According to optB86b-vdW, a (010)-cut slab of AsGeY<sub>2</sub> (about 11 Å thick (on the ordered crystal's own axes), with Lu for the outermost Y) has a mean density of states in a window of roughly ±0.2 eV centred on E<sub>F</sub> of 0.467 states/eV per atom. According to HSE12, Co<sub>3</sub>Pt<sub>4</sub>W<sub>2</sub> (C2/m) (remark: doubtful) has a V/N of 14.2 Å3/atom. According to DFT-HSE06, Nb4SnC2S (P-6m2) has a mean density of states in a window of roughly ±0.2 eV centred on E<sub>F</sub> of 0.331 states/eV per atom. At the PBEsol+D3(BJ) level, CuInMg<sub>2</sub>S<sub>4</sub> (100) (I-42m) (5.6 Å film) (remark: doubtful: it includes the strain energy of another functional's geometry) shows a surface energy γ of 1.35 J/m2. At the DFT-PBEsol level, Ga4PAsSb2 (R3m) shows a mean density of states in a window of roughly ±0.4 eV centred on E<sub>F</sub> of 0.058 states/eV per atom. According to DFT-r2SCAN, the point defect Ag<sub>Ga</sub> in CGaTa<sub>2</sub> MAX phase (1 in 8) has a substitution energy of 1.27 eV. According to DFT-PBEsol, the point defect Cu<sub>Ir</sub> in Ir<sub>3</sub>Mo<sub>2</sub>Rh<sub>3</sub> (P-6m2) (1 in 9) has a mean density of states in a window of roughly ±0.4 eV centred on E<sub>F</sub> of 0.749 states/eV per atom. At the SevenNet-0 (machine-learned potential) level, NbTa<sub>6</sub> (R-3) (remark: without LO-TO splitting) shows a highest Γ-point phonon frequency of 129 cm^-1. At the DFT-r2SCAN level, Co<sub>2</sub>CuTi<sub>3</sub> (10-10) (P-3m1) (7.2 Å film) (remark: doubtful) shows a mean density of states in a window of roughly ±0.2 eV centred on E<sub>F</sub> of 0.787 states/eV per atom, a DOS spin polarization near E<sub>F</sub> of -1.03 % and a maximum local spin moment of 1.492 μ_B. According to HISS+SOC, ordered CdS<sub>0.4</sub>Se<sub>0.2</sub>Te<sub>0.4</sub> (010) (Cm) (6.5 Å film) has an electron affinity (EA) of 3.60 eV. According to DFT-HSE06, RbS<sub>2</sub>Sb (P-1) has a computed largest gap near E<sub>F</sub> of 2.522 eV and a computed HOMO-LUMO energy gap ΔE<sub>HL</sub> of 2.522 eV. According to r2SCAN+SOC, As<sub>3</sub>InIr<sub>4</sub>La<sub>2</sub> (P-4m2) has a mean density of states in a window of roughly ±0.4 eV centred on E<sub>F</sub> of 0.463 states/eV per atom. According to PBE0, Al<sub>4</sub>AsNP<sub>2</sub> (Cm) has a computed largest gap near E<sub>F</sub> of 1.604 eV and a computed HOMO-LUMO energy gap ΔE<sub>HL</sub> of 1.604 eV. According to DFT-r2SCAN, the point defect Zr<sub>Nb</sub> (site 3 of 3) in BaNb<sub>7</sub>O<sub>9</sub> (P4/mmm) (1 in 14) has a lattice parameter a of 4.211 Å, a c-axis length of 12.48 Å, a mean distance between the dopant and its 4 nearest neighbours of 2.159 Å and a ΔV<sub>atom</sub>/V<sub>atom</sub> of 0.759 %. At the r2SCAN+D3(BJ) level, Hf2Ti2S5Se3 (Pm) shows a lattice parameter a of 6.182 Å, a lattice constant b of 3.570 Å and a c-axis length of 11.87 Å. At the DFT-PBEsol level, orthorhombic Cd<sub>2</sub>O<sub>4</sub>Sn (010) (9.9 Å film) shows an IP of 5.98 eV. According to r2SCAN+D3(BJ), the point defect Cu<sub>i</sub><sup>×</sup> in Bi<sub>3</sub>S<sub>3</sub>SbTe<sub>3</sub> (Cm) (30-atom cell) has a maximum host-atom displacement Δr<sub>max</sub> of 0.164 Å. According to DFT-HSE06, the point defect Rb<sub>Ba</sub> in BaCaCuO<sub>3</sub> (P-1) (1 in 6) has a mean density of states in a window of roughly ±0.4 eV centred on E<sub>F</sub> of 0.080 states/eV per atom. At the TM level, the (010) surface of MgAuBiTe3 (P21/m) (8.8 Å film) shows a computed direct band gap of 1.216 eV. According to DFT-r2SCAN, NiAs-type NbS has a lattice parameter a of 3.297 Å, a c-axis length of 6.632 Å, a D<sub>calc</sub> of 6.649 g/cc, a nearest-neighbor distance averaged over all atoms of 2.524 Å and a minimum nearest-neighbour distance of 2.524 Å. As measured, NbS (P63/mmc) has a = 3.32, c = 6.46 Å (NiAs type). According to DFT-r2SCAN, the point defect O<sub>i</sub><sup>×</sup> in F<sub>6</sub>MgO<sub>2</sub>V<sub>2</sub> (C2) (33-atom cell, from the pure elements) has a formation energy E<sub>f</sub> of 1.52 eV. At the MS0 level, InPt<sub>2</sub>SbTi<sub>2</sub> (I-42d) shows a V/N of 19.5 Å3/atom. At the BLYP level, Pt<sub>12</sub>W (001) (Im-3) (3.7 Å film) shows a mean density of states in a window of roughly ±0.2 eV centred on E<sub>F</sub> of 1.702 states/eV per atom. At the DFT-PBEsol level, the point defect Ge<sub>Sn</sub> in AgGaSn<sub>2</sub> (P4/mmm) (25% Ge) shows a mean density of states in a window of roughly ±0.4 eV centred on E<sub>F</sub> of 0.355 states/eV per atom. At the DFT (LDA) level, the point defect Si<sub>As</sub> (next to 6 Hf) in ordered Hf<sub>0.5</sub>Ti<sub>0.5</sub>As<sub>0.5</sub>P<sub>0.5</sub> (P-6m2) (25% Si) shows a mean density of states in a window of roughly ±0.4 eV centred on E<sub>F</sub> of 0.465 states/eV per atom. At the DFT-PBEsol level, Cu<sub>8</sub>Si (I4/mmm) shows a mean density of states in a window of roughly ±0.2 eV centred on E<sub>F</sub> of 0.291 states/eV per atom, a modulus of rigidity (Hill average) of 53.09 GPa, a Young's modulus (Voigt–Reuss–Hill average) of 144.2 GPa, an elastic stiffness coefficient c<sub>11</sub> of 277.2 GPa, an elastic stiffness coefficient c<sub>12</sub> of 87.08 GPa and an elastic stiffness coefficient c<sub>13</sub> of 146.6 GPa. According to HSE12, S<sub>4</sub>SnV (001) (P2<sub>1</sub>/c) (12.4 Å film) has a computed band gap of 0.00 eV. At the DFT-PBEsol level, the point defect Te<sub>In</sub> in chalcopyrite CuInSe<sub>2</sub> (I-42d) (1 in 8) shows a substitution energy of 2.45 eV. At the DFT-PBEsol level, AsIn<sub>3</sub>S<sub>3</sub> (010) (Cm) (6.1 Å film) shows an electron affinity (EA) of 4.50 eV. According to LAK, the point defect Mn<sub>Ir</sub> in BaH<sub>6</sub>IrNa (F-43m) (1 in 4) has a total magnetization of the cell of 2 μ_B and a maximum local spin moment of 2.228 μ_B. At the DFT-PBEsol level, the point defect V<sub>In</sub><sup>×</sup> (site 1 of 5) in In<sub>12</sub>MgSn<sub>3</sub> (P4/mmm) (32-atom cell) shows a mean density of states in a window of roughly ±0.4 eV centred on E<sub>F</sub> of 0.438 states/eV per atom. According to r2SCAN+rVV10, the point defect Pd<sub>Ag</sub> in tetragonal AgGaS<sub>2</sub> (12.5% Pd) has a total magnetization of the cell of 1 μ_B and a maximum local spin moment of 0.568 μ_B.